Computed values

## tetragonal Co2IrTi3 (P4/mmm)
DFT-r2SCAN results
ε2 at 3 eV excluding the intraband (Drude) term: 25
ε2 at 5 eV excluding the intraband (Drude) term: 12

## Cs3PdAu2Br9 (P-3m1)
r2SCAN+rVV10 results
ε2 at 3 eV excluding the intraband (Drude) term: 2.7
ε2 at 5 eV excluding the intraband (Drude) term: 0.89

## orthorhombic Ga2MgRu (Cmcm)
DFT-r2SCAN results
ε2 at 0.5 eV excluding the intraband (Drude) term: 56
ε2 at 0.75 eV excluding the intraband (Drude) term: 46
ε2 at 1 eV excluding the intraband (Drude) term: 33
ε2 at 1.25 eV excluding the intraband (Drude) term: 24
ε2 at 1.5 eV excluding the intraband (Drude) term: 22
ε2 at 2 eV excluding the intraband (Drude) term: 16

## hexagonal Al3RhSc3Sn2 (P-62m)
DFT-r2SCAN results
ε2 at 3 eV excluding the intraband (Drude) term: 20
ε2 at 5 eV excluding the intraband (Drude) term: 9.4

## NbRh2Pt (P4/mmm)
DFT-r2SCAN results
ε2 at 3 eV excluding the intraband (Drude) term: 40
ε2 at 5 eV excluding the intraband (Drude) term: 8.0

## NbAgGa2 (P4/mmm)
DFT-r2SCAN results
ε2 at 0.5 eV excluding the intraband (Drude) term: 21
ε2 at 0.75 eV excluding the intraband (Drude) term: 19
ε2 at 1 eV excluding the intraband (Drude) term: 12
ε2 at 1.25 eV excluding the intraband (Drude) term: 11
ε2 at 1.5 eV excluding the intraband (Drude) term: 14
ε2 at 2 eV excluding the intraband (Drude) term: 15

## orthorhombic PtTa2 (Fmmm)
DFT-r2SCAN results
ε2 at 3 eV excluding the intraband (Drude) term: 18
ε2 at 5 eV excluding the intraband (Drude) term: 14

## SrMgPdGe2 (I-4m2)
DFT-r2SCAN results
ε2 at 0.5 eV excluding the intraband (Drude) term: 29
ε2 at 0.75 eV excluding the intraband (Drude) term: 31
ε2 at 1 eV excluding the intraband (Drude) term: 23
ε2 at 1.25 eV excluding the intraband (Drude) term: 15
ε2 at 1.5 eV excluding the intraband (Drude) term: 9.1
ε2 at 2 eV excluding the intraband (Drude) term: 13

## orthorhombic CaPd5Sn3 (Cmcm)
DFT-r2SCAN results
ε2 at 3 eV excluding the intraband (Drude) term: 7.8
ε2 at 5 eV excluding the intraband (Drude) term: 4.9

## hexagonal Ga2HfNi4Sc (P-6m2)
DFT-r2SCAN results
ε2 at 0.5 eV excluding the intraband (Drude) term: 66
ε2 at 0.75 eV excluding the intraband (Drude) term: 29
ε2 at 1 eV excluding the intraband (Drude) term: 24
ε2 at 1.25 eV excluding the intraband (Drude) term: 20
ε2 at 1.5 eV excluding the intraband (Drude) term: 21
ε2 at 2 eV excluding the intraband (Drude) term: 12

## tetragonal Cu4Zn4Zr (I4/mmm)
DFT-r2SCAN results
ε2 at 0.5 eV excluding the intraband (Drude) term: 72
ε2 at 0.75 eV excluding the intraband (Drude) term: 37
ε2 at 1 eV excluding the intraband (Drude) term: 25
ε2 at 1.25 eV excluding the intraband (Drude) term: 33
ε2 at 1.5 eV excluding the intraband (Drude) term: 28
ε2 at 2 eV excluding the intraband (Drude) term: 24

## rhombohedral InMg (R-3m)
DFT-r2SCAN results
ε2 at 0.5 eV excluding the intraband (Drude) term: 50
ε2 at 0.75 eV excluding the intraband (Drude) term: 54
ε2 at 1 eV excluding the intraband (Drude) term: 21
ε2 at 1.25 eV excluding the intraband (Drude) term: 34
ε2 at 1.5 eV excluding the intraband (Drude) term: 28
ε2 at 2 eV excluding the intraband (Drude) term: 22

## cubic CuGePdPt (F-43m)
DFT-r2SCAN results
ε2 at 0.5 eV excluding the intraband (Drude) term: 91
ε2 at 0.75 eV excluding the intraband (Drude) term: 21
ε2 at 1 eV excluding the intraband (Drude) term: 8.2
ε2 at 1.25 eV excluding the intraband (Drude) term: 5.5
ε2 at 1.5 eV excluding the intraband (Drude) term: 6.4
ε2 at 2 eV excluding the intraband (Drude) term: 9.1

## rhombohedral Pd3Sb8Zn (R-3)
DFT-r2SCAN results
ε2 at 0.5 eV excluding the intraband (Drude) term: 51
ε2 at 0.75 eV excluding the intraband (Drude) term: 39
ε2 at 1 eV excluding the intraband (Drude) term: 43
ε2 at 1.25 eV excluding the intraband (Drude) term: 41
ε2 at 1.5 eV excluding the intraband (Drude) term: 37
ε2 at 2 eV excluding the intraband (Drude) term: 33

## tetragonal Fe6SnV (P4/mmm)
DFT-r2SCAN results
ε2 at 3 eV excluding the intraband (Drude) term: 17
ε2 at 5 eV excluding the intraband (Drude) term: 7.1

## tetragonal AlCu2GaIr2Ti2 (P-4m2)
DFT-r2SCAN results
ε2 at 0.5 eV excluding the intraband (Drude) term: 23
ε2 at 0.75 eV excluding the intraband (Drude) term: 11
ε2 at 1 eV excluding the intraband (Drude) term: 9.1
ε2 at 1.25 eV excluding the intraband (Drude) term: 8.9
ε2 at 1.5 eV excluding the intraband (Drude) term: 17
ε2 at 2 eV excluding the intraband (Drude) term: 23